Simulation summary

- CuAl2 [I4/mcm], free-standing 1.35 nm diameter [100] nanowire, 60 atoms per repeat, as Al40Cu20: PBEsol on rescaled r2SCAN geometries (remark: not checked against measurements; partly reconstructed from the ideal cut) excess energy with respect to bulk at 0 K 0.417 eV per atom, surface excess energy based on nominal area at 0 K 1.57 J/m2
- Ru [P63/mmc], free-standing 0.47 nm thick (10-10) film, 4 atomic layers, both faces Ru-terminated and cut 0.78 Å above the next layer: PBEsol on rescaled r2SCAN geometries (remark: not checked against measurements) excess energy with respect to bulk at 0 K 1.155 eV per atom, surface excess energy based on nominal area at 0 K 3.24 J/m2
- TiN [Fm-3m], free-standing 0.85 nm thick (100) film, 4 atomic layers: RPBE on rescaled r2SCAN geometries (remark: not checked against measurements) excess energy with respect to bulk at 0 K 0.154 eV per atom, surface excess energy based on nominal area at 0 K 1.08 J/m2
- Co [Fm-3m, #225], freestanding (111) thin film (t = 1 nm), 5-layer slab: RPBE on rescaled PBEsol geometries (remark: not checked against measurements) excess energy with respect to bulk at 0 K 0.255 eV per atom, surface excess energy based on nominal area at 0 K 1.87 J/m2
- AlNi [Pm-3m, #221], freestanding (111) thin film (t = 0.41 nm), atomic layers: 5, termination: Al on both faces: PBEsol on rescaled r2SCAN geometries (remark: not checked against measurements) energy ΔE above the bulk crystal at T = 0 K with Al metal as the reservoir for atoms in excess of stoichiometry 0.561 eV per atom, 0 K surface excess energy per nominal area with a metallic Al reservoir for off-stoichiometric atoms 1.58 J/m2
- Nb [Im-3m], free-standing 1.83 nm thick (100) film, 11 atomic layers: r2SCAN (remark: not checked against measurements) excess energy with respect to bulk at 0 K 0.299 eV per atom, surface excess energy based on nominal area at 0 K 2.39 J/m2
- Au [Fm-3m, #225], freestanding (111) thin film (t = 1.91 nm), 8-layer slab: RPBE on rescaled r2SCAN geometries (remark: not checked against measurements) excess energy with respect to bulk at 0 K 0.061 eV per atom, surface excess energy based on nominal area at 0 K 0.51 J/m2
- CoSi [P213, #198], freestanding NW (wire axis ∥ [110], D = 0.42 nm), 8 atoms per unit cell, composition Co4Si4: RPBE on rescaled r2SCAN geometries (remark: not checked against measurements; partly reconstructed from the ideal cut) excess energy with respect to bulk at 0 K 1.456 eV per atom, surface excess energy based on nominal area at 0 K 2.23 J/m2
- NbAs [I41md], free-standing 1.25 nm diameter [100] nanowire, 24 atoms per repeat, as Nb12As12: RPBE on rescaled r2SCAN geometries (remark: not checked against measurements; partly reconstructed from the ideal cut) excess energy with respect to bulk at 0 K 0.478 eV per atom, surface excess energy based on nominal area at 0 K 1.33 J/m2
- TiAl [P4/mmm], free-standing 0.76 nm diameter [110] nanowire, indices of the four-atom cell, 8 atoms per repeat, as Al4Ti4: RPBE on rescaled r2SCAN geometries (remark: not checked against measurements) excess energy with respect to bulk at 0 K 0.986 eV per atom, surface excess energy based on nominal area at 0 K 1.83 J/m2
- Ag [Fm-3m, #225], freestanding (100) thin film (t = 0.41 nm), 2-layer slab: PBEsol on rescaled r2SCAN geometries (remark: not checked against measurements) excess energy with respect to bulk at 0 K 0.582 eV per atom, surface excess energy based on nominal area at 0 K 1.14 J/m2
- TaAs [I41md, #109], freestanding (001) thin film (t = 0.59 nm), thickness: 4 atomic layers, surfaces: nonequivalent, top termination: Ta: RPBE on rescaled r2SCAN geometries (remark: not checked against measurements) excess energy with respect to bulk at 0 K 0.733 eV per atom, surface excess energy based on nominal area at 0 K 1.94 J/m2